| compound | case | theory | remark | initial-state Ti 2p binding-energy shift with respect to the Ti_Hf defect with charge 0 [eV] |
|---|---|---|---|---|
| hafnon (HfO$_{4}$Si) | Ti$_{Hf}$-v$_{O}$ complex, charge 0, atom: Ti with 7 O at 2.02 to 2.24 Å, part of the defect | r²SCAN ΔSCF | such values missed their lab check, which had only other elements | -0.67 |